Simulation summary

According to HSE06, HfInSe2 (R-3m, rhombohedral) (remark: doubtful: it includes the strain energy of another functional's geometry) has a heat of formation of -1.06 eV per atom.